Within r²SCAN, CaMgPt2Al [I-4m2] is found to have a volume of 19 Å^3/atom.